First-principles data

- hexagonal Al4SiC4 in P63mc, no. 186, Ti-on-Al substitution (Ti_Al), 2b site (1/3, 2/3, 0.08): HSE06 hybrid DFT (remark: further charges may be stable) transition level above valence band (+1/0) 1.91 eV, transition level below conduction band (+1/0) 0.02 eV
- enargite-type Cu3PS4, O-on-S substitution (O_S), at (0.24, 0.67, 0.62) on the 4b Wyckoff position: HSE06 hybrid DFT transition level above valence band (0/-2) 2.22 eV, transition level below conduction band (0/-2) 0.03 eV